First-principles data

clean (110) surface of tungsten, surface W atom (bonded to 10 W, and to C of the adsorbate; level with the adsorbate-free surface's top heavy atom) beside intact adsorbed C2H4, coverage = 0.88/nm2 by RPBE ΔSCF on r²SCAN+rVV10 geometries (remark: its lab check passed, but had no case like this) -> core-level W 4f7/2 binding energy (from the Fermi level, calibrated to one measured line) 31.28 eV, core-level W 4f7/2 binding-energy shift (relative to the substrate's own line) -0.11 eV
the aqueous cleavage of the Hf-N bond of Hf(OH)3-NHHf(OH)3 (a cluster model of the oxidised surface of a nitride of Hf) by HF2⁻, 3 further explicit waters, etchant at 1 mol/L, a path on which the metal first binds the new group by ωB97M-V/C-PCM//B3LYP-D4 (remark: this method missed its lab check; includes the metal's uptake of water; the metal may hold too few waters; forms with a further bridge, which can be much lower, were left out) -> Gibbs energy of the first intermediate relative to the separated reactants (with the bond whole and a new group other than water on the metal, 25 °C) -246.1 kJ/mol, Gibbs energy of the second transition state relative to the separated reactants (Hf-F forms, 25 °C) -217.4 kJ/mol, Gibbs energy of the second intermediate relative to the separated reactants (with the bond whole and a new group other than water on the metal, 25 °C) -296.3 kJ/mol, Gibbs energy of the product complex relative to the separated reactants (25 °C) -356.4 kJ/mol
gaseous YCl3(py), name: trichloro(pyridine)yttrium by G0W0@ωB97X-D3(BJ)//ωB97X-D3(BJ) (remark: not checked against measurements) -> binding energy of occupied level 7 (counted from the highest, with levels of like energy grouped) 12.1 eV, binding energy of occupied level 8 (counted from the highest, with levels of like energy grouped) 12.6 eV, binding energy of occupied level 9 (counted from the highest, with levels of like energy grouped) 14.4 eV, binding energy of occupied level 10 (counted from the highest, with levels of like energy grouped) 15.3 eV, binding energy of occupied level 11 (counted from the highest, with levels of like energy grouped) 15.7 eV, binding energy of occupied level 12 (counted from the highest, with levels of like energy grouped) 16.3 eV
Br adsorbed on clean Ru(101̄0), coverage 1.1 nm⁻², periodic surface cell, 0.92 nm² in area by r²SCAN+rVV10 (remark: r2SCAN+rVV10's magnetism here may be an artefact) -> number of broken back bonds in the cell 0